Simulation summary

PBEsol+DMFT run on Co8Ir (I4/mmm, #139) finished: max. long-lived d moment (PM state) = 0.619 μ_B, highest instantaneous on-site magnetic moment of the d electrons = 1.588 μ_B, quasiparticle mass enhancement = 1.943
PBEsol+DMFT run on BiFeTi3Sc3Sb (P-62m, #189) finished: max. long-lived d moment (PM state) = 0.655 μ_B, highest instantaneous on-site magnetic moment of the d electrons = 1.916 μ_B, quasiparticle mass enhancement = 1.269
PBEsol+DMFT run on TiMnTe4 (P-3m1), -1.5% biaxial strain in the (0001) plane finished: max. long-lived d moment (PM state) = 2.855 μ_B, highest instantaneous on-site magnetic moment of the d electrons = 3.137 μ_B
PBEsol+DMFT run on Mo2Hf2C3 (R-3m, #166) finished: max. long-lived d moment (PM state) = 0.083 μ_B, highest instantaneous on-site magnetic moment of the d electrons = 1.735 μ_B, quasiparticle mass enhancement = 1.044
PBEsol+DMFT run on ReNiSn (P-43m), at 5 GPa finished: max. long-lived d moment (PM state) = 0.058 μ_B, highest instantaneous on-site magnetic moment of the d electrons = 1.021 μ_B, quasiparticle mass enhancement = 1.075
PBEsol+DMFT run on Sn2Co4CuMn (P4/mmm, #123), +1.5% equibiaxial strain in (001) finished: max. long-lived d moment (PM state) = 3.383 μ_B, highest instantaneous on-site magnetic moment of the d electrons = 3.566 μ_B
PBEsol+DMFT run on Ag4Ni3Mo (R3m, #160) finished: max. long-lived d moment (PM state) = 0.406 μ_B, highest instantaneous on-site magnetic moment of the d electrons = 1.808 μ_B, quasiparticle mass enhancement = 2.309
PBEsol+DMFT run on Cu2SrO3 (Pmmn, #59) finished: max. long-lived d moment (PM state) = 0.791 μ_B, highest instantaneous on-site magnetic moment of the d electrons = 0.919 μ_B
PBEsol+DMFT run on MoNi5 (Cmmm) finished: max. long-lived d moment (PM state) = 0.114 μ_B, highest instantaneous on-site magnetic moment of the d electrons = 1.781 μ_B, quasiparticle mass enhancement = 1.467
PBEsol+DMFT run on BiNiNO (P4/nmm, #129) finished: max. long-lived d moment (PM state) = 0.053 μ_B, highest instantaneous on-site magnetic moment of the d electrons = 1.054 μ_B, quasiparticle mass enhancement = 1.145
PBEsol+DMFT run on Co2Ru4Ni6Cu3 (C2/m) finished: max. long-lived d moment (PM state) = 0.464 μ_B, highest instantaneous on-site magnetic moment of the d electrons = 1.553 μ_B, quasiparticle mass enhancement = 1.671
PBEsol+DMFT run on Ti2ZrMoS8 (P2/m) finished: max. long-lived d moment (PM state) = 0.762 μ_B, highest instantaneous on-site magnetic moment of the d electrons = 1.943 μ_B, quasiparticle mass enhancement = 1.551
PBEsol+DMFT run on Ru5WSi4 (P4/mmm, #123) finished: max. long-lived d moment (PM state) = 0.060 μ_B, highest instantaneous on-site magnetic moment of the d electrons = 1.445 μ_B, quasiparticle mass enhancement = 1.063
PBEsol+DMFT run on NiV (R-3m, #166) finished: max. long-lived d moment (PM state) = 0.254 μ_B, highest instantaneous on-site magnetic moment of the d electrons = 1.921 μ_B, quasiparticle mass enhancement = 1.399
PBEsol+DMFT run on Sn3InNi2 (P-4m2, #115) finished: max. long-lived d moment (PM state) = 0.045 μ_B, highest instantaneous on-site magnetic moment of the d electrons = 0.949 μ_B, quasiparticle mass enhancement = 1.118
PBEsol+DMFT run on Bi2InMgPd8Mn4 (C2/m, #12) finished: max. long-lived d moment (PM state) = 3.981 μ_B, highest instantaneous on-site magnetic moment of the d electrons = 4.055 μ_B
PBEsol+DMFT run on MnPbTeO6 (P312) (remark: not the ground state) finished: max. long-lived d moment (PM state) = 2.968 μ_B, highest instantaneous on-site magnetic moment of the d electrons = 3.165 μ_B
PBEsol+DMFT run on PbCoGdSi2 (Aem2, #39), at 7.5 gigapascals finished: max. long-lived d moment (PM state) = 0.072 μ_B, highest instantaneous on-site magnetic moment of the d electrons = 1.306 μ_B, quasiparticle mass enhancement = 1.100
PBEsol+DMFT run on TiWSi2C4 (P3m1, #156), P3m1 ordering, 10% unlike pairs finished: max. long-lived d moment (PM state) = 0.080 μ_B, highest instantaneous on-site magnetic moment of the d electrons = 1.489 μ_B, quasiparticle mass enhancement = 1.023
PBEsol+DMFT run on FeRuSr2O6 (C2/m, #12), uniaxial [100] strain of +0.5% finished: max. long-lived d moment (PM state) = 4.600 μ_B, highest instantaneous on-site magnetic moment of the d electrons = 4.639 μ_B
PBEsol+DMFT run on Sn3VSe8 (P-3m1, #164), -1.5% equibiaxial strain in (0001) finished: max. long-lived d moment (PM state) = 1.312 μ_B, highest instantaneous on-site magnetic moment of the d electrons = 2.107 μ_B, quasiparticle mass enhancement = 2.103
PBEsol+DMFT run on Cu3Au-type Mn3Ge, +1.6% equibiaxial strain in (111) finished: max. long-lived d moment (PM state) = 2.995 μ_B, highest instantaneous on-site magnetic moment of the d electrons = 3.304 μ_B
PBEsol+DMFT run on CuNi2Co3 (P4mm, #99) finished: max. long-lived d moment (PM state) = 1.084 μ_B, highest instantaneous on-site magnetic moment of the d electrons = 1.669 μ_B, quasiparticle mass enhancement = 2.439
PBEsol+DMFT run on rhombohedral perovskite CuLaO3 finished: max. long-lived d moment (PM state) = 0.118 μ_B, highest instantaneous on-site magnetic moment of the d electrons = 0.941 μ_B, quasiparticle mass enhancement = 1.323
PBEsol+DMFT run on Nb4O5 (P42/nmc) finished: max. long-lived d moment (PM state) = 0.110 μ_B, highest instantaneous on-site magnetic moment of the d electrons = 1.576 μ_B, quasiparticle mass enhancement = 1.143
PBEsol+DMFT run on PbIn3Ru2 (Fmmm, #69) finished: max. long-lived d moment (PM state) = 0.095 μ_B, highest instantaneous on-site magnetic moment of the d electrons = 1.457 μ_B, quasiparticle mass enhancement = 1.126
PBEsol+DMFT run on TiS (P-6m2), +0.8% biaxial strain in the (11-20) plane finished: max. long-lived d moment (PM state) = 0.061 μ_B, highest instantaneous on-site magnetic moment of the d electrons = 1.581 μ_B, quasiparticle mass enhancement = 1.200
PBEsol+DMFT run on TiGe (Cmmm, #65) finished: max. long-lived d moment (PM state) = 0.120 μ_B, highest instantaneous on-site magnetic moment of the d electrons = 1.603 μ_B, quasiparticle mass enhancement = 1.170
PBEsol+DMFT run on GaMnCo2 (P4/mmm, #123), P4/mmm ordering, 33% unlike pairs finished: max. long-lived d moment (PM state) = 3.417 μ_B, highest instantaneous on-site magnetic moment of the d electrons = 3.607 μ_B
PBEsol+DMFT run on Ga2Ti2Fe (P4/mbm, #127) finished: max. long-lived d moment (PM state) = 1.079 μ_B, highest instantaneous on-site magnetic moment of the d electrons = 2.087 μ_B, quasiparticle mass enhancement = 2.150
PBEsol+DMFT run on TiCo2PtAl2 (Amm2) finished: max. long-lived d moment (PM state) = 0.439 μ_B, highest instantaneous on-site magnetic moment of the d electrons = 1.583 μ_B, quasiparticle mass enhancement = 1.651
PBEsol+DMFT run on β-Ti3Au (Pm-3n) finished: max. long-lived d moment (PM state) = 0.210 μ_B, highest instantaneous on-site magnetic moment of the d electrons = 1.665 μ_B, quasiparticle mass enhancement = 1.223